compound  symmetry  system  theory  remark  result
bixbyite In2O3  Ia-3  interstitial F next to interstitial H, charge 0, atom: In with 5 O at 2.11 to 2.21 Å and 1 F at 2.14 Å, 2.1 Å from the defect  DFT-r2SCAN  -  net Bader charge on In in the ground state 1.96 e; Bader charge difference Δq of In (defective minus pristine crystal) 0.03 e
clean InP(110)  -  surface In atom (bonded to 3 P, and to Cl of the adsorbate; 0.3 Å below the adsorbate-free surface's top heavy atom) beside reacted HCl (split into Cl (on In) and H (on P)), coverage 0.68 per nm²  r2SCAN on r2SCAN+rVV10 geometries  other products may be lower  net Bader charge of the indium atom in the ground state 1.07 e; Bader charge on core-ionised In, counting the hole's positive charge 1.24 e
ZnGaInO4  P2/m  hydrogen–vacancy defect pair (H_i–v_In), Ga and Zn ordered in rows, charge -2, on the In site with 6 O at 2.15 to 2.21 Å, atom: In with 6 O at 2.06 to 2.32 Å, 3.2 Å from the defect  DFT-r2SCAN  -  net Bader charge on In in the ground state 1.93 e; Bader charge difference Δq of In (defective minus pristine crystal) -0.01 e